r2SCAN+rVV10 predicts that a free-standing HfO₂ slab (parent phase: polar orthorhombic Pca21, orientation: (011), cation layers: 8) (polarization along c, NH₃ adsorbed on both sides, 1 per side per 37 Å² surface cell) (remark: not checked against measurements; it may have no barrier to the lower form; sensitive to the arrangement of H; only metastable; the k-mesh can miss a band edge) has an ionization energy I at the face with positive polarization charge of 3.33 eV, an ionisation energy at the polarisation's negative face of 5.73 eV, an EA (positive polar face) of 1.51 eV, an electron affinity of the negative polar surface of 3.92 eV and a calculated band gap Eg (counting any surface states) of 1.81 eV. r2SCAN-D4/SMD//B3LYP-D4 predicts that the SiH₂(GeH₃)-GeH₃ + OH⁻ + N(CH₃)₄⁺ reaction (aqueous, Si-Ge cleavage, SiGe cluster model) (reactants plus 3 explicit H2O, preformed etchant complex conc. 1 M, associative mechanism) (remark: this method missed its lab check; a structure keeps a stray imaginary mode; the vibrations don't confirm a saddle) has a G_rel of the 1st TS (forming Si–O bond, 25 °C, zero at separated reactants) of 50.0 kJ mol⁻¹.